Calculated properties

Task: estimate the PBE+D3(BJ) result for AgPO2H2 [No. 12].
Answer: mean distance from the Ag site to its 4 nearest neighbours 2.356 Å

Task: estimate the PBE+D3(BJ) result for AgGaSeTe [No. 160] (fixed InGaSeTe cell) (remark: doubtful).
Answer: mean distance from the Ag site to its 4 nearest neighbours 2.683 Å